Simulation summary

formula; space group; case; functional; strain energy at 42% shear strain [meV per atom]; strain energy at 45.5% shear strain [meV per atom]; strain energy at 49% shear strain [meV per atom]; strain energy at 52.5% shear strain [meV per atom]
silicon; Fd-3m, no. 227; periodically ordered alloy containing 1 As_Si per 8 Si lattice sites, Si7As (P-43m), uncharged cell, pure shear stress on (111) along [11-2], other stresses zero; r2SCAN; 238.2; 275.1; 312.8; 327.3